{"formula": "FePtO4", "sg": "Cmmm", "xc": "r2SCAN+U", "mean atomic volume [A^3/atom]": 11}
{"formula": "BaCuP", "sg": "I4_1md", "xc": "r²SCAN", "mean atomic volume [A^3/atom]": 23}
{"formula": "La12Ni6Zn", "sg": "Im-3", "xc": "r²SCAN", "mean atomic volume [A^3/atom]": 28}
{"formula": "Tl3Sb2AsTe6", "sg": "C2/m", "xc": "r2SCAN+rVV10", "mean atomic volume [A^3/atom]": 32}